Task: estimate the RPBE result for Ag at the (21-31) twin boundary in hcp Ru (one solute atom per 0.93 nm²) (remark: the same calculation in r2SCAN missed its lab check).
Answer: segregation energy from a substitutional site in bulk Ru (negative if bound) (most stable site) -0.91 eV